DFT results

MnRhTe (F4̄3m); TM; calculated band-gap energy 0.00 eV
Sc₂PtAg (P4/mmm); DFT-r2SCAN; calculated band-gap energy 0.00 eV